Simulation summary

With HSEsol, we obtain for the (101̄0) surface of Ga₃NiY₃Si₂ (P6̄2m) (11.8 Å film) a work function of 3.13 eV.